First-principles data

Within HSE06+D3(BJ), In2Sb2S3Te3 in Pm is found to have an electronic density of states near the Fermi level (within about 0.2 eV) of 0.130 states/eV per atom.
Within HSE06, VTaO4 in C2/m is found to have a calculated largest eigenvalue gap in the neighborhood of the Fermi level of 2.934 eV, a calculated HOMO-LUMO gap of 2.934 eV and a highest spin moment of any atom of 1.600 μB.
An atomically thin sheet of S1 Ta2 was studied in LDA, where its work function Φ equals 4.13 eV.
The (100) face of Pd5 Si1 Zn2 in Pbam, #55 (13.4 Å thin film) was studied in r2SCAN, where its work function Φ equals 4.49 eV.
Within PBEsol+D3(BJ), a substitutional Sb impurity at the P site (next to 1 Al, 2 Ga and 1 In) in Al3 Ga4 In1 P8 in P-42m, #111 (sublattice concentration 1/16) (remark: doubtful: it includes the strain energy of another functional's geometry) is found to have a ΔE_sub of 1.10 eV.
Within r2SCAN, the (100) face of La2 Ni2 Sn1 in P4/mbm, #127 (7.5 Å thin film) (remark: doubtful) is found to have an electronic density of states near the Fermi level (within about 0.2 eV) of 0.716 states/eV per atom.
Within r2SCAN+D3(BJ)-ATM, C3 Mo2 Zr2 in R3m, #160 is found to have an electronic density of states near the Fermi level (within about 0.4 eV) of 0.518 states/eV per atom.
Within vdW-DF2, Sc3Cu7Zn2 in R-3m is found to have an electronic density of states near the Fermi level (within about 0.4 eV) of 0.732 states/eV per atom.
Ge1 Ti2 in I4/mcm, #140 was studied in r2SCAN, where its density equals 5.759 g cm⁻³, its mean NN distance equals 2.619 angstrom, its cell length a equals 6.184 angstrom, its lattice parameter c equals 5.077 angstrom and its average distance from Ti to its 15 nearest neighbors equals 3.026 angstrom.
Within PET-OMat-S (machine-learned potential), a substitutional Mn impurity at the Mg site in La2 Mg1 N2 in I4/mmm, #139 (sublattice concentration 1/5) is found to have a ΔE_sub of 0.24 eV.
The (10-10) surface of Sc4Pd2CuIn in R-3m (4.1 Å film) was studied in r2SCAN, where its specific surface energy equals 1.39 J/m^2.
The (100) face of N2 O1 Zr2 in I4/mmm, #139 (6.0 Å thin film) was studied in r2SCAN, where its CBM depth below vacuum equals 2.10 eV.
A substitutional Sb impurity at the In site (6-fold site) in In3 Se4 in R-3m, #166 (sublattice concentration 1/12) was studied in rMS-RPBEl, where its electronic density of states near the Fermi level (within about 0.4 eV) equals 0.253 states/eV per atom.
Zr6Pb2O in P4/mnc was studied in r2SCAN, where its electronic density of states near the Fermi level (within about 0.4 eV) equals 0.650 states/eV per atom.
Within r2SCAN, a neutral Mn vacancy defect in Mn1 Pt7 in I4/mmm, #139 (32 atoms/cell) is found to have an avg. 1NN radial relaxation around the defect (+ outward, − inward) of -0.028 angstrom and a max. displacement of host atoms of 0.029 angstrom.
Within PET-OMat-S (machine-learned potential), Co8 Pt3 in C2/m, #12 is found to have a shear modulus (VRH average) of 90.22 GPa, an isotropic Young's modulus in the Voigt–Reuss–Hill (VRH) scheme of 212.4 GPa, a Poisson's ratio (Voigt–Reuss–Hill average) of 0.177, a vL (polycrystal) of 4.207 km/s, a transverse acoustic velocity vT in polycrystalline form of 2.634 km/s and a Debye temperature (elastic) of 374.5 K.